{"compound": "uncovered (110) face of molybdenum", "system": "surface Mo atom (bonded to 10 Mo, and to Cl and W of the adsorbate; level with the adsorbate-free surface's top heavy atom; one of 2 alike) beside intact adsorbed WCl5, surface coverage 0.89 nm⁻²", "method": "PBEsol ΔSCF on r2SCAN+rVV10 geometries", "remark": "its lab check passed, but had no case like this; at best metastable, as a reacted form is lower", "Mo 3d5/2 BE (vs. E_F, one-point calibration to experiment) [eV]": 227.60, "Mo 3d5/2 BE shift from the substrate signal [eV]": -0.30}